formula  space group  functional  remark  theoretical energy band gap [eV]
Ir-Zn compound IrZn4  I4/m  DFT (r2SCAN)  -  0.0
lithium cerium yttrium telluride Li2CeYTe4  P2/m  r2SCAN+rVV10  -  0.7
C2OSe3Y6  C2/m  hybrid DFT (HSE06)  -  0.0
Na2Sr3ThS6  C2/m  hybrid DFT (HSE06)  -  3.5
TmMoO4F  P21/c  DFT (r2SCAN)  4f levels left out  4.1
LiCoPdF6  P42nm  hybrid DFT (HSE06)  -  1.6
CdIn4Sb4Se  R3m  GW (G0W0@HSE06)  -  0.3
CaRu2GeC  Cmcm  DFT (r2SCAN)  -  0.0